DFT results

PBEsol run on Dy4Cd (space group I4/mmm, no. 139) (remark: 4f levels left out) finished: calculated band-gap energy = 0.00 eV